First-principles data

According to HSEsol, a two-dimensional (2D) nanosheet of SnPbSSe (remark: doubtful) has an ionization energy of 3.90 eV.
At the DFT (LDA) level, Cs2GeBrI5 (space group I4mm, no. 107) (at the lattice parameters of Cs2SnBrI5) shows a density of states at the Fermi level of 0.235 states/eV per atom.
As measured, BaTiO3 (P4mm) has a smallest direct gap of 3.05 eV (298 K, optical absorption). According to hybrid DFT (HSE06), barium titanium oxide (BaTiO3) (space group Amm2, no. 38) has a calculated minimum direct energy gap of 4.230 eV.
At the rev-vdW-DF2 level, Pb2SSe (space group Amm2, no. 38) shows a formation enthalpy of -0.57 eV/atom.
According to DFT-PBEsol, cubic gallium(III) nitride (remark: doubtful: it includes the strain energy of another functional's geometry) has an energy relative to wurtzite of 6.14 meV atom⁻¹.
At the DFT-PBEsol level, MnFe2Ni3 (space group Pmmm, no. 47) ((100) biaxial strain, ε = -0.75%) shows a largest Mn–ligand distance in the first coordination shell of 2.468 Å and an ε_zz (z normal to the (100) plane) of 0.402 %.
At the RPBE+U level, TiSi2O6 (space group C222) (-2.25% biaxial strain in the (100) plane) shows a CBM effective mass of 3.11 m₀.
According to DFT-PBE, Ga5P3As2 (space group R3m, no. 160) has a directionally averaged hole effective mass (harmonic mean) of 0.144 m₀.
According to HSE06@PBE, Ga2Al3NP4 (space group Cm, no. 8) has a calculated minimum direct energy gap of 1.968 eV.
At the DFT (LDA) level, PbSiS4 (space group P-4m2, no. 115) shows a B_0 of 37 GPa.
In experiments on unstrained GeO2 (rutile, P42/mnm), the band gap is 4.6 eV. At the HSE06@PBE level, rutile GeO2 (space group P42/mnm) (-1% biaxial strain in the (001) plane) shows a calculated band gap of 3.44 eV.
According to SevenNet-l3i5 (machine-learned potential), Sc5Al2As7 (space group C2/m, no. 12) has a B_0 of 82 GPa.